gaseous InH2Ph (name: dihydrido(phenyl)indium) was studied in binary-encounter-Bethe (BEB) theory on Hartree-Fock orbitals with an ωB97M-V threshold (remark: not checked against measurements), where its maximum of the total ionization cross section σ<sub>ion</sub>(E) for electron collisions equals 17.3 Å² and its E(σ<sub>max</sub>) for electron-impact ionization equals 73 eV.
gaseous ScMe2(OH) (name: hydroxodimethylscandium) was studied in binary-encounter-Bethe (BEB) theory on Hartree-Fock orbitals with an ωB97M-V threshold (remark: not checked against measurements; Hartree-Fock's electronic state may differ from DFT's), where its maximum of the total ionization cross section σ<sub>ion</sub>(E) for electron collisions equals 11.9 Å² and its E(σ<sub>max</sub>) for electron-impact ionization equals 74 eV.
Within binary-encounter-Bethe (BEB) theory on Hartree-Fock orbitals with an ωB97M-V threshold, gaseous TaCl4(NEtMe) (name: tetrachloro(ethylmethylamido)tantalum) (remark: not checked against measurements; Hartree-Fock's electronic state may differ from DFT's) is found to have a maximum of the total ionization cross section σ<sub>ion</sub>(E) for electron collisions of 25.2 Å² and an E(σ<sub>max</sub>) for electron-impact ionization of 74 eV.
gaseous RhMe(CO) (name: carbonyl(methyl)rhodium) was studied in binary-encounter-Bethe (BEB) theory on Hartree-Fock orbitals with an ωB97M-V threshold (remark: not checked against measurements; Hartree-Fock's electronic state may differ from DFT's), where its maximum of the total ionization cross section σ<sub>ion</sub>(E) for electron collisions equals 11.9 Å² and its E(σ<sub>max</sub>) for electron-impact ionization equals 80 eV.
gaseous InOCl (name: chlorooxoindium) was studied in binary-encounter-Bethe (BEB) theory on Hartree-Fock orbitals with an ωB97M-V threshold (remark: not checked against measurements), where its maximum of the total ionization cross section σ<sub>ion</sub>(E) for electron collisions equals 8.86 Å² and its E(σ<sub>max</sub>) for electron-impact ionization equals 80 eV.
Within binary-encounter-Bethe (BEB) theory on Hartree-Fock orbitals with an ωB97M-V threshold, gaseous TiBr3 (name: titanium tribromide) (remark: not checked against measurements; its ionization threshold is unsure; Hartree-Fock's electronic state may differ from DFT's) is found to have a maximum of the total ionization cross section σ<sub>ion</sub>(E) for electron collisions of 14.5 Å² and an E(σ<sub>max</sub>) for electron-impact ionization of 64 eV.
gaseous OsO3F2 (name: difluorotrioxoosmium) was studied in binary-encounter-Bethe (BEB) theory on Hartree-Fock orbitals with an ωB97M-V threshold (remark: not checked against measurements; its ionization threshold is unsure; Hartree-Fock's electronic state may differ from DFT's), where its maximum of the total ionization cross section σ<sub>ion</sub>(E) for electron collisions equals 8.66 Å² and its E(σ<sub>max</sub>) for electron-impact ionization equals 116 eV.
gaseous Al(NEtMe)3 (name: tris(ethylmethylamido)aluminium) was studied in binary-encounter-Bethe (BEB) theory on Hartree-Fock orbitals with an ωB97M-V threshold (remark: not checked against measurements), where its maximum of the total ionization cross section σ<sub>ion</sub>(E) for electron collisions equals 34.1 Å² and its E(σ<sub>max</sub>) for electron-impact ionization equals 74 eV.
gaseous RuO(OH) (name: hydroxooxoruthenium) was studied in binary-encounter-Bethe (BEB) theory on Hartree-Fock orbitals with an ωB97M-V threshold (remark: not checked against measurements; Hartree-Fock's electronic state may differ from DFT's; a ground state's spin is unsure), where its maximum of the total ionization cross section σ<sub>ion</sub>(E) for electron collisions equals 8.11 Å² and its E(σ<sub>max</sub>) for electron-impact ionization equals 92 eV.
gaseous LaCl3(OH2) (name: aquatrichlorolanthanum) was studied in binary-encounter-Bethe (BEB) theory on Hartree-Fock orbitals with an ωB97M-V threshold (remark: not checked against measurements; Hartree-Fock's electronic state may differ from DFT's), where its maximum of the total ionization cross section σ<sub>ion</sub>(E) for electron collisions equals 16.6 Å² and its E(σ<sub>max</sub>) for electron-impact ionization equals 71 eV.
gaseous Zr(NMe2)2(OH)2 (name: bis(dimethylamido)dihydroxozirconium) was studied in binary-encounter-Bethe (BEB) theory on Hartree-Fock orbitals with an ωB97M-V threshold (remark: not checked against measurements; Hartree-Fock's electronic state may differ from DFT's), where its maximum of the total ionization cross section σ<sub>ion</sub>(E) for electron collisions equals 23.2 Å² and its E(σ<sub>max</sub>) for electron-impact ionization equals 80 eV.
Within binary-encounter-Bethe (BEB) theory on Hartree-Fock orbitals with an ωB97M-V threshold, gaseous IrCp(C2H4)2 (name: (cyclopentadienyl)bis(ethylene)iridium) (remark: not checked against measurements; Hartree-Fock's electronic state may differ from DFT's) is found to have a maximum of the total ionization cross section σ<sub>ion</sub>(E) for electron collisions of 27.4 Å² and an E(σ<sub>max</sub>) for electron-impact ionization of 74 eV.
gaseous MnCpF (name: (cyclopentadienyl)fluoromanganese) was studied in binary-encounter-Bethe (BEB) theory on Hartree-Fock orbitals with an ωB97M-V threshold (remark: not checked against measurements; its ionization threshold is unsure; Hartree-Fock's electronic state may differ from DFT's), where its maximum of the total ionization cross section σ<sub>ion</sub>(E) for electron collisions equals 14.1 Å² and its E(σ<sub>max</sub>) for electron-impact ionization equals 84 eV.
gaseous C2F4 (name: tetrafluoroethylene) was studied in binary-encounter-Bethe (BEB) theory on Hartree-Fock orbitals with an ωB97M-V threshold, where its maximum of the total ionization cross section σ<sub>ion</sub>(E) for electron collisions equals 6.67 Å².
Within binary-encounter-Bethe (BEB) theory on Hartree-Fock orbitals with an ωB97M-V threshold, gaseous HfF4(py) (name: tetrafluoro(pyridine)hafnium) (remark: not checked against measurements; Hartree-Fock's electronic state may differ from DFT's) is found to have a maximum of the total ionization cross section σ<sub>ion</sub>(E) for electron collisions of 17.2 Å² and an E(σ<sub>max</sub>) for electron-impact ionization of 98 eV.
Within binary-encounter-Bethe (BEB) theory on Hartree-Fock orbitals with an ωB97M-V threshold, gaseous AlCl(NMe2)2 (name: chlorobis(dimethylamido)aluminium) (remark: not checked against measurements) is found to have a maximum of the total ionization cross section σ<sub>ion</sub>(E) for electron collisions of 20.9 Å² and an E(σ<sub>max</sub>) for electron-impact ionization of 74 eV.
gaseous Si(vinyl)Cl2 (name: dichloro(vinyl)silicon) was studied in binary-encounter-Bethe (BEB) theory on Hartree-Fock orbitals with an ωB97M-V threshold (remark: not checked against measurements), where its maximum of the total ionization cross section σ<sub>ion</sub>(E) for electron collisions equals 13.7 Å² and its E(σ<sub>max</sub>) for electron-impact ionization equals 70 eV.
Within binary-encounter-Bethe (BEB) theory on Hartree-Fock orbitals with an ωB97M-V threshold, gaseous InH2(OEt) (name: ethoxodihydridoindium) (remark: not checked against measurements) is found to have a maximum of the total ionization cross section σ<sub>ion</sub>(E) for electron collisions of 12.1 Å² and an E(σ<sub>max</sub>) for electron-impact ionization of 79 eV.
gaseous FeI3 (name: iron triiodide) was studied in binary-encounter-Bethe (BEB) theory on Hartree-Fock orbitals with an ωB97M-V threshold (remark: not checked against measurements; Hartree-Fock's electronic state may differ from DFT's), where its maximum of the total ionization cross section σ<sub>ion</sub>(E) for electron collisions equals 17.6 Å² and its E(σ<sub>max</sub>) for electron-impact ionization equals 56 eV.
gaseous PH2(iPr) (name: isopropylphosphine) was studied in binary-encounter-Bethe (BEB) theory on Hartree-Fock orbitals with an ωB97M-V threshold (remark: not checked against measurements), where its maximum of the total ionization cross section σ<sub>ion</sub>(E) for electron collisions equals 12.4 Å² and its E(σ<sub>max</sub>) for electron-impact ionization equals 70 eV.
Within binary-encounter-Bethe (BEB) theory on Hartree-Fock orbitals with an ωB97M-V threshold, gaseous GeCl2(NH2)2 (name: diaminodichlorogermane) (remark: not checked against measurements) is found to have a maximum of the total ionization cross section σ<sub>ion</sub>(E) for electron collisions of 13.9 Å² and an E(σ<sub>max</sub>) for electron-impact ionization of 74 eV.
Within binary-encounter-Bethe (BEB) theory on Hartree-Fock orbitals with an ωB97M-V threshold, gaseous Mg(iPr-amd) (name: (N,N'-diisopropylacetamidinato)magnesium) (remark: not checked against measurements) is found to have a maximum of the total ionization cross section σ<sub>ion</sub>(E) for electron collisions of 27.1 Å² and an E(σ<sub>max</sub>) for electron-impact ionization of 72 eV.
Within binary-encounter-Bethe (BEB) theory on Hartree-Fock orbitals with an ωB97M-V threshold, gaseous B(CF3)3 (name: tris(trifluoromethyl)borane) (remark: not checked against measurements; its ionization threshold is unsure) is found to have a maximum of the total ionization cross section σ<sub>ion</sub>(E) for electron collisions of 13.4 Å² and an E(σ<sub>max</sub>) for electron-impact ionization of 126 eV.
Within binary-encounter-Bethe (BEB) theory on Hartree-Fock orbitals with an ωB97M-V threshold, gaseous TaBr (name: tantalum monobromide) (remark: not checked against measurements; its ionization threshold is unsure; Hartree-Fock's electronic state may differ from DFT's; a ground state's spin is unsure) is found to have a maximum of the total ionization cross section σ<sub>ion</sub>(E) for electron collisions of 9.56 Å² and an E(σ<sub>max</sub>) for electron-impact ionization of 56 eV.
gaseous TaCl4(O2CH) (name: tetrachloro(formato)tantalum) was studied in binary-encounter-Bethe (BEB) theory on Hartree-Fock orbitals with an ωB97M-V threshold (remark: not checked against measurements; Hartree-Fock's electronic state may differ from DFT's), where its maximum of the total ionization cross section σ<sub>ion</sub>(E) for electron collisions equals 18.9 Å² and its E(σ<sub>max</sub>) for electron-impact ionization equals 80 eV.
Within binary-encounter-Bethe (BEB) theory on Hartree-Fock orbitals with an ωB97M-V threshold, gaseous Mn(OH) (name: hydroxomanganese) (remark: not checked against measurements; Hartree-Fock's electronic state may differ from DFT's) is found to have a maximum of the total ionization cross section σ<sub>ion</sub>(E) for electron collisions of 5.54 Å² and an E(σ<sub>max</sub>) for electron-impact ionization of 80 eV.
Within binary-encounter-Bethe (BEB) theory on Hartree-Fock orbitals with an ωB97M-V threshold, gaseous TiCp (name: (cyclopentadienyl)titanium) (remark: not checked against measurements; Hartree-Fock's electronic state may differ from DFT's; a ground state's spin is unsure) is found to have a maximum of the total ionization cross section σ<sub>ion</sub>(E) for electron collisions of 15.2 Å² and an E(σ<sub>max</sub>) for electron-impact ionization of 66 eV.
gaseous Ni(CO)3(NMe3) (name: tricarbonyl(trimethylamine)nickel) was studied in binary-encounter-Bethe (BEB) theory on Hartree-Fock orbitals with an ωB97M-V threshold (remark: not checked against measurements; its ionization threshold is unsure; Hartree-Fock's electronic state may differ from DFT's), where its maximum of the total ionization cross section σ<sub>ion</sub>(E) for electron collisions equals 20.6 Å² and its E(σ<sub>max</sub>) for electron-impact ionization equals 96 eV.
Within binary-encounter-Bethe (BEB) theory on Hartree-Fock orbitals with an ωB97M-V threshold, gaseous IrMe(CO)4 (name: tetracarbonyl(methyl)iridium) (remark: not checked against measurements; Hartree-Fock's electronic state may differ from DFT's) is found to have a maximum of the total ionization cross section σ<sub>ion</sub>(E) for electron collisions of 18.3 Å² and an E(σ<sub>max</sub>) for electron-impact ionization of 88 eV.
gaseous Ni(C2Me2)(CO)2 (name: (2-butyne)dicarbonylnickel) was studied in binary-encounter-Bethe (BEB) theory on Hartree-Fock orbitals with an ωB97M-V threshold (remark: not checked against measurements; its ionization threshold is unsure; Hartree-Fock's electronic state may differ from DFT's), where its maximum of the total ionization cross section σ<sub>ion</sub>(E) for electron collisions equals 17.3 Å² and its E(σ<sub>max</sub>) for electron-impact ionization equals 92 eV.
gaseous IrF(CO)2 (name: dicarbonylfluoroiridium) was studied in binary-encounter-Bethe (BEB) theory on Hartree-Fock orbitals with an ωB97M-V threshold (remark: not checked against measurements; Hartree-Fock's electronic state may differ from DFT's), where its maximum of the total ionization cross section σ<sub>ion</sub>(E) for electron collisions equals 10.8 Å² and its E(σ<sub>max</sub>) for electron-impact ionization equals 96 eV.
Within binary-encounter-Bethe (BEB) theory on Hartree-Fock orbitals with an ωB97M-V threshold, gaseous Cu(NMe2)2 (name: bis(dimethylamido)copper) (remark: not checked against measurements; its ionization threshold is unsure; Hartree-Fock's electronic state may differ from DFT's) is found to have a maximum of the total ionization cross section σ<sub>ion</sub>(E) for electron collisions of 18.9 Å² and an E(σ<sub>max</sub>) for electron-impact ionization of 78 eV.